Calculations on Bi diffusion along the Σ3 (111)[1-10] symmetric tilt grain boundary in fcc Cu with DFT-PBEsol (remark: the same calculation in r2SCAN missed its lab check) yield a segregation energy from its most stable site in bulk Cu (negative if bound) of 0.02 eV.